DFT results

At the r2SCAN+D3(BJ) level, Nb3SnS8 (P-3m1) shows a crystallographic density Dx of 4.327 g/cm3, a mean distance to the closest neighbouring atom of 2.484 Å, an a-axis lattice constant of 7.107 Å, a unit-cell edge length c of 5.737 Å, a mean Sn–neighbor distance (6 nearest neighbors) of 2.578 Å and a mean Nb–neighbor distance (6 nearest neighbors) of 2.482 Å.
At the r2SCAN meta-GGA level, Ru2MoTi3 (P4/mmm) (on the lattice of Zr3MoRu2) shows a mean distance to the closest neighbouring atom of 2.833 Å and an average Ti-site bond length (8 nearest neighbors) of 2.846 Å.
At the PET-OMat-S (machine-learned potential) level, AlIrCoTi (Pmmm) shows a min. optical phonon freq. at Γ (imag. as negative) of 137.6 cm-1.
According to DFT (PBEsol), RbK2OBr (P4/mmm) has a formation energy of -1.4 eV per atom.